MS1 run on calcite LuBO3 [R-3c] finished: formation energy = -3.2 eV per atom
PET-OMat-S (machine-learned potential) run on EuMn2As2 [P-3m1] (remark: not the ground state) finished: formation energy = -0.5 eV per atom